Calculated properties

r2SCAN meta-GGA predicts that a neutral O vacancy in alpha-quartz GeO2 in P3221 has a M_tot(with vacancy) − M_tot(pristine) of 0.00 Bohr magnetons. r2SCAN meta-GGA predicts that PSeY2 in I4_1/amd, tetragonal has a bulk elastic modulus of 87 GPa. r2SCAN+rVV10 gives Ag4Hg3Sn2Se9 in P1 a computed minimum direct band gap of 0.50 eV. DD-r2SCANH with spin-orbit coupling gives olivine Lu2S4Zn a DD-r2SCANH minimum direct gap minus fundamental gap of 0.00 eV. r2SCAN meta-GGA gives Zr2NbB6 in P6/mmm a bulk elastic modulus of 259 GPa. r2SCAN meta-GGA predicts that LaNi4Si in Cmmm, orthorhombic has a formation enthalpy of -0.50 eV atom⁻¹. HSE06 hybrid DFT gives sodium gadolinium tetrafluoride (NaGdF4) in P1, triclinic a computed E_g of 9.49 eV. r2SCAN meta-GGA gives BeS4Zn3 in R3m, rhombohedral a density ρ of 3.78 g/cm3, a ΔE vs. competing phases of 36 meV atom⁻¹ and a crystal binding energy relative to isolated atoms of 3.50 eV atom⁻¹. r2SCAN+rVV10 gives SSb3Zr5 in P6_3/mcm, hexagonal a mean atomic volume of 20.8 Å³ per atom. HSE06 hybrid DFT predicts that La2(SeO3)3 in Pnma has a computed minimum direct band gap of 5.11 eV and a computed fundamental gap including spin–orbit effects of 5.05 eV. r2SCAN meta-GGA gives Au2O4Sr in I4_1/a, tetragonal a magnetic moment of 0.00 Bohr magnetons per atom. r2SCAN+U gives a neutral missing vanadium atom in hexavanadium tridecaoxide (V6O13) in C2/m, monoclinic a M_tot(with vacancy) − M_tot(pristine) of -5 Bohr magnetons.